SrPdCl₆ [R3̄m, rhombohedral] / r2SCAN+rVV10 / calculated smallest direct band-gap energy E_g,dir: 0.87 eV
ScMn₆Si₆ [P6/mmm, hexagonal] / DFT (r2SCAN) / bulk modulus K: 164 GPa
Zr8Ag [I4/mmm] / DFT (r2SCAN) / imaginary dielectric function ε_2 (interband only) at 3 eV: 14 / imaginary dielectric function ε_2 (interband only) at 5 eV: 8.1
HfTiRu₂ [Fm3̄m, cubic] / DFT (r2SCAN) / Hf 5d electron count per atom (filled states): 2.9 / occupied Hf 5d band centre relative to E_F: -3.22 eV / Ti 3d electron count per atom (filled states): 2.7 / occupied Ti 3d band centre relative to E_F: -2.68 eV / Ru 4d electron count per atom (filled states): 7.4 / occupied Ru 4d band centre relative to E_F: -3.01 eV